When ordered MgS$_{0.8}$Te$_{0.2}$ in I$\bar{4}$m2, #119 (+2% biaxial strain parallel to (001), zero out-of-plane strain) is calculated with PBEsol, the lowest optical phonon at the zone centre (negative if imaginary) is 52.37 cm⁻¹, the mean electronic relative permittivity is 4.540, the long-wavelength refractive index (mean over directions) is 2.131 and the birefringence (extraordinary less ordinary index) is -0.005.